Calculated properties

With r2SCAN, we obtain for orthorhombic AgSnInSe3 (space group Cmcm) a hole effective mass (harmonic mean over directions) of 0.431 m0.
Calculations on hexagonal vanadium digermanide (VGe2) (space group P6222) with HSE06 yield a second-order elastic constant C33 of 397.6 GPa, a second-order elastic constant C44 of 120.2 GPa, an isotropic Poisson ratio (VRH) of 0.194, a speed of sound (longitudinal, polycrystalline) of 6.492 km s⁻¹, a shear sound speed (polycrystalline) of 3.999 km s⁻¹ and a Debye temperature from elastic constants of 542.8 K.
With HSE06, we obtain for trigonal BaYPd2Ga2(11-20) surface (space group P-3m1) (4.5 Å thick layer) (remark: doubtful: it includes the strain energy of another functional's geometry) a surface energy γ of 1.0 J/m².
With PBEsol, we obtain for hexagonal Mo2Ru3Ni(11-20) surface (space group P-6m2) (8.2 Å thick layer) a surface energy γ of 2.9 J/m².
Calculations on a neutral vacancy on the vanadium sublattice (v_V) (14-fold site) in tetragonal V4W3Cr (space group P4/mmm) (32-site supercell) with MS-PBEl yield a density of states N(E) averaged over approximately EF ± 0.4 eV of 0.954 states/eV per atom.
With HSE06, we obtain for trigonal Ag7Cu2(10-10) surface (space group P-3m1) (9.8 Å thick layer) (remark: doubtful: it includes the strain energy of another functional's geometry) a surface energy γ of 0.9 J/m².
With r2SCAN, we obtain for a (0001)-oriented surface of trigonal yttrium trifluoride (YF3) (space group P-3c1) (3.5 Å thick layer) an ionization potential of 9.0 eV.
With PBEsol, we obtain for ScAu2Zn (space group Fm-3m) a density of states N(E) averaged over approximately EF ± 0.4 eV of 0.478 states/eV per atom.
Calculations on a neutral vacancy on the Cu sublattice (V_Cu) in rhombohedral Cu2Ni3Ge2 (space group R-3m) (28-site supercell) with r2SCAN+rVV10 yield a density of states N(E) averaged over approximately EF ± 0.4 eV of 0.483 states/eV per atom.
Calculations on tetragonal Zr4TaC4 (space group I4/m) with PBEsol yield a minimum optical phonon frequency ω_min at the Γ point (imaginary modes negative) of 140.5 cm⁻¹.
With MACE-MPA-0 (machine-learned potential), we obtain for tetragonal Co2Pt(110) surface (space group I4/mmm) (5.6 Å thick layer) a surface energy γ of 2.1 J/m².
Calculations on tetragonal Ga2AsBi (space group I-42d) with PBEsol yield a formation energy per atom of -0.1 eV/atom.
With SG4, we obtain for monoclinic Hf3S4Te2 (space group C2/m) (remark: doubtful: it includes the strain energy of another functional's geometry) a formation energy per atom of -1.3 eV/atom.
With HSE06, we obtain for trigonal La2Pd6Zn (space group P-3m1) a density of states N(E) averaged over approximately EF ± 0.4 eV of 0.199 states/eV per atom.
Calculations on tetragonal CuInSn (space group P42/mmc) with r2SCAN+SOC yield a density of states N(E) averaged over approximately EF ± 0.2 eV of 0.327 states/eV per atom.
With PET-OMat-S (machine-learned potential), we obtain for a Mn dopant on a Ti site (Mn_Ti) in hexagonal Ti3IrPdIn3 (space group P-6) (1 out of 9) a ΔE_sub of 1.1 eV.
With HSE06, we obtain for a neutral Y self-interstitial (Y_i) in rhombohedral Y8Ge3PS4 (space group R-3m) (32-site supercell) a density of states N(E) averaged over approximately EF ± 0.4 eV of 0.198 states/eV per atom.
With r2SCAN, we obtain for monoclinic Sr2Ag2Ga(100) surface (space group C2/c) (5.0 Å thick layer) an avg. NN distance rNN of 2.869 angstrom, an extent of the slab's atomic coordinates along the surface normal of 3.223 angstrom and a shortest nearest-neighbor distance of 2.719 angstrom.
With r2SCAN+rVV10, we obtain for a neutral Pt vacancy in Ca2PtPd3Al4 (space group P-4m2) (40-atom cell) a density of states N(E) averaged over approximately EF ± 0.4 eV of 0.423 states/eV per atom.
Calculations on a neutral Cl-on-Co antisite in a sheet of CoCl3 (32-atom cell) with PBEsol yield a calculated width of the largest electronic gap close to EF of 0.793 eV and a calculated HOMO-LUMO gap of 0.281 eV.
Calculations on Sc substituting for Mg (site 2 of 2) in MgBiO3 (space group R3) (1 in 8) with HSE06 yield a calculated HOMO-LUMO gap of 0.000 eV.
With PBEsol, we obtain for Sr4MgZn3 (space group Pmm2) a density of states N(E) averaged over approximately EF ± 0.4 eV of 0.917 states/eV per atom.
Calculations on rhombohedral NaCd4P3(11-20) surface (space group R-3m) (10.8 Å thick layer) with TM yield an ionization potential of 4.6 eV.
With HSE06, we obtain for a two-dimensional (2D) nanosheet of monoclinic CrClBr2 (space group C2/m) (1 ML) a calculated band gap of 3.3 eV.